First-principles data

monoclinic MgCd2STeSe in #15; PBEsol (remark: doubtful: the cell and its end members may not have kept one structure); energy of mixing from MgCd2SSe2 and MgCd2STe2 in the Immm structure 7.955 meV/atom